Simulation summary

Crystal; Symmetry; System; Functional; Remark; Quadrupole coupling eQVzz/h of ⁴⁵Sc [MHz]
monoclinic ZrO₂; P2₁/c, #14; defect pair of Nb substituting for Zr and Sc substituting for Zr, charge +1, spin 1/2, about C1 symmetry, nucleus: Sc with 7 O at 2.12 to 2.31 Å, part of the defect, 2.2 Å from the atom with the most spin; r2SCAN on HSE06 geometries; "not checked against measurements; a lower, rearranged state exists"; 13.9